Simulation summary

HSE gives PdGa8Ge3Br32 (C2/m) a calculated bandgap of 2.00 eV.
r²SCAN predicts that Hf3Ta2Ge3 (P63/mcm) has an average volume per atom of 18.0 Å³/atom.
r²SCAN+rVV10 predicts that AlSb3O6 (Cmc2_1) has an average volume per atom of 15.1 Å³/atom.
r²SCAN gives Li2Ga3SbO8 (01-12) (R-3m) an ionization energy of 6.12 eV.
r²SCAN predicts that Hf3Te4 (101) (C2/m) has a work function Φ of 3.91 eV.
r²SCANh gives Pb24ZrTi7O40 (P1) a calculated bandgap of 3.62 eV.
r²SCAN+D4 predicts that Th2C (R-3m) has a site magnetic moment (max.) of 0.04 μB, a saturation magnetisation μ_0M_s of 0.02 T and an abs((N_↑ − N_↓)/(N_↑ + N_↓)) at E_F of 7 %.
r²SCAN gives Li2TiN2 (P-3m1) an average volume per atom of 8.7 Å³/atom.
r²SCAN predicts that Cu6ZnAl6 (Immm) has a bulk modulus K of 120 GPa.
r²SCAN gives K2NiF4-type Rb2MgF4 (I4/mmm) a formation energy of -3.37 eV atom⁻¹.
DFT-LDA predicts that Pt5Be4Cd (001) (P4/mmm) has a surface energy of 1.60 J m⁻².
r²SCAN gives YMgSn2 (001) (I-42m) a work function Φ of 4.45 eV.
r²SCAN predicts that the (110) surface of Ba6In7O16 (I-43d) has a surface energy of 0.67 J m⁻².
HSE predicts that AlVO4 (aluminum vanadate) (Cmcm) has a magnetization M of 0.00 μ_B/atom.
r²SCAN+rVV10 gives ordered ZnSe0.75S0.25 (110) (P-43m) a surface energy of 0.58 J m⁻².
rev-vdW-DF2 predicts that mitrofanovite Pt3Te4 (R-3m) has a ρ of 10.88 g cm⁻³, an energy relative to competing phases of -6 meV per atom and a density of states at the Fermi energy of 0.31 per eV per atom.
r²SCAN gives Cd2Ta2O7 (Fd-3m) a ρ of 8.27 g cm⁻³, an energy relative to competing phases of -27 meV per atom and a cohesive energy E_c of 5.92 eV atom⁻¹.
r²SCAN+rVV10 predicts that CsPr(CO3)2 (P-1) has a ρ of 4.45 g cm⁻³ and an energy relative to competing phases of -46 meV per atom.
r²SCAN+U+rVV10 predicts that La2MgNiO6 (R-3) has a calculated smallest direct gap of 1.81 eV.
r²SCAN predicts that KNbOI4 (C2) has an electronic part of the relative permittivity at the r²SCAN level of 5.88.
r²SCANh gives LaLu7Ta8O32 (C2) an average volume per atom of 12.1 Å³/atom.
r²SCAN predicts that In2AlN3 (110) (Cmc2_1) has a surface energy of 1.77 J m⁻².
HSEsol predicts that Mg8Hg8Zn16Se31S (Cm) has a bandgap calculated with spin–orbit coupling (SOC) of 1.79 eV, a ρ of 5.62 g cm⁻³ and an energy relative to competing phases of 26 meV per atom.
DFT-LDA gives Hf4N3 (R3m) a ρ of 14.14 g cm⁻³, an energy relative to competing phases of 44 meV per atom and a density of states at the Fermi energy of 0.65 per eV per atom.
r²SCAN gives Ba8GaRh7F40 (P-1) a magnetization M of 0.00 μ_B/atom.
r²SCAN gives a N interstitial (N_i) in TaCuGa (Cmcm) an interstitial nitrogen binding energy of -0.35 eV, a volume occupied by a single inserted N atom of 9.5 Å3 and a net cell magnetic moment change ΔM for one added N atom of 0.00 μB.
the study of a defect (r²SCAN, against HSE06's band edges) predicts that a H interstitial (H_i) in ordered Ta0.5Nb0.5O2 (C2/m) has a defect formation energy E_f (E_F at midgap, most favorable chemical potentials) of 1.35 eV.
band alignment (HSE06, as a correction to r²SCAN+U) predicts that the (001) surface of NiTeO3 (Pnma) has a HSE06 conduction band offset relative to GaAs of 1.55 eV, a HSE06 hole injection barrier from GaAs of 0.90 eV and a limiting energy barrier from GaAs at the lowest-energy facet with the HSE06 hybrid functional of 0.90 eV.
r²SCAN predicts that L21 ScNi2Ga (210) (spin-unpolarized) has a work function Φ of 3.78 eV.
r²SCAN+rVV10 gives Sc5Sn3 (P6_3/mcm) a ρ of 5.20 g cm⁻³, a cohesive energy E_c of 4.72 eV atom⁻¹ and a density of states at the Fermi energy of 0.617 per eV per atom.
r²SCAN gives a neutral vacancy on the Ti sublattice (VTi) in Ca3PbTi4O12 (Pm) (μ_Ti at the Ti-rich limit) a formation enthalpy of 12.10 eV.
r²SCAN predicts that NaBr (sodium bromide) (P6_3/mmc) has a ρ of 2.66 g cm⁻³, an energy relative to competing phases of 56 meV per atom and a cohesive energy E_c of 2.95 eV atom⁻¹. In the lab, NaBr (Fm-3m) shows a cohesive energy of 138.6 kcal/mol. In the lab, NaBr (rock salt, Fm-3m) shows a density of 3.203 g/cm³ (298 K, X-ray density).